Simulation summary

* MgMnBi2S4Br2 in C2/m, neutral Br vacancy, 30-atom cell: r2SCAN (remark: not the ground state; doubtful: the moment doesn't fit the electron count, so bands are partly filled on this k-mesh) theoretical maximum gap around the Fermi energy 1.264 eV, theoretical HOMO-LUMO gap 0.000 eV
* ordered HfS1.5Se0.5 in P3m1: HSE06+D3(BJ) theoretical maximum gap around the Fermi energy 1.358 eV, theoretical HOMO-LUMO gap 1.358 eV
* β-CaB2H8 in P42/m, Mg substitutional on Ca, sublattice concentration 1/4: M06-SX theoretical maximum gap around the Fermi energy 6.883 eV, theoretical HOMO-LUMO gap 6.883 eV
* Na3Fe3Se6H2O22 in P1, close pair: PBE0 (remark: doubtful) theoretical maximum gap around the Fermi energy 1.833 eV, theoretical HOMO-LUMO gap 1.833 eV
* wolframite-type magnesium tungsten oxide in P2/c, S substitutional on O (next to 1 W), sublattice concentration 1/16: LDA theoretical maximum gap around the Fermi energy 2.073 eV, theoretical HOMO-LUMO gap 2.073 eV; vs observed: undoped MgWO4 (wolframite, P2/c): band gap = 4.06 eV (direct, optical absorption)
* ordered Mg0.5Hg0.5SiAs2 in I-4, Se substitutional on As, sublattice concentration 1/20: HSE06 theoretical maximum gap around the Fermi energy 1.326 eV, theoretical HOMO-LUMO gap 0.000 eV
* InAl5As6 in P-4m2: revTPSS theoretical maximum gap around the Fermi energy 1.358 eV, theoretical HOMO-LUMO gap 1.358 eV
* As1 Ga6 N3 P2 in C222: r2SCAN theoretical maximum gap around the Fermi energy 1.082 eV, theoretical HOMO-LUMO gap 1.082 eV